Simulation summary

## K2NaNbO4 (I-4), (1 0 0) face, 8.6-Å-thick slab
r²SCAN results
calculated Eg: 3.78 eV

## AsIRa2 (R-3m), (11-20) face, 7.4-Å-thick slab
r²SCAN results
calculated direct band gap: 0.596 eV

## GaHfS (P4/nmm), Ga(S)⁰, supercell of 24 atoms
r²SCAN results
average nearest-neighbor outward relaxation at the defect site: 0.097 angstrom
max. displacement of host atoms: 0.110 angstrom

## CHf2Si (P63/mmc), (11-20) face, 4.9-Å-thick slab
HSE06 results
vacuum work function: 3.22 eV

## CoGaMn (I4mm)
r²SCAN results
volume per atom: 12.8 A^3/atom

## La3Mn4Sn4 (Immm)
PET-OMat-S (machine-learned potential) results
remark: not the ground state
heat of formation: -0.34 eV atom⁻¹

## AlLa5Mg4 (P4/mmm), Mg(Al)⁰, 40-atom cell, μi = μi(pure element)
LDA results
remark: doubtful: it includes the strain energy of another functional's geometry
formation enthalpy: 0.33 eV

## Au2ScZn (Fm-3m), Nb(Sc), dopant: Nb, 25%
LDA results
mean density of states in a window of roughly ±0.4 eV centred on EF: 0.464 states/eV per atom